DFT results

Formula & Symmetry & Case & Method & Density of states within about 0.2 eV of the Fermi level [states/eV per atom] & Mean Fermi velocity [10⁵ m/s] \\
\hline
ZrWC2 & No. 187 & -1.2% [1-100] uniaxial strain & optB88-vdW & 0.625 & 3.136 \\